DFT results

Ba3Hf2SnO9 (space group P-3m1) was studied in r2SCAN, where its formation energy equals -3.27 eV atom⁻¹.

La2MnVO6 (space group P21/c) was studied in r²SCAN+U, where its formation energy equals -3.14 eV atom⁻¹.

Within r²SCAN+rVV10, CuMg2AlSe4 (space group Pmn2_1) is found to have a formation energy of -1.08 eV atom⁻¹.

Within r2SCAN, TmPd2Si (space group Pnma) is found to have a formation energy of -1.03 eV atom⁻¹.

Within r2SCAN, CaY2Ir (space group Pnma) is found to have a formation energy of -0.48 eV atom⁻¹.

SrBi3 (space group Pm-3m) was studied in r²SCAN+rVV10, where its formation energy equals -0.51 eV atom⁻¹.

LiBeCl3 (space group C2/m) was studied in r²SCAN0, where its formation energy equals -1.84 eV atom⁻¹.

MgV3O4 (space group Pmmm) was studied in r²SCAN+U, where its formation energy equals -2.35 eV atom⁻¹.

Within r²SCAN+rVV10, NaLi2AlF6 (space group P42/n) is found to have a formation energy of -3.50 eV atom⁻¹.

KC2N3 (space group P-62m) was studied in r²SCAN+rVV10, where its formation energy equals -0.28 eV atom⁻¹.

2H-BaNiO3 (space group P63/mmc) was studied in r²SCAN+rVV10, where its formation energy equals -2.02 eV atom⁻¹.

Na2TiTeO6 (space group P-31c) was studied in r2SCAN, where its formation energy equals -2.11 eV atom⁻¹.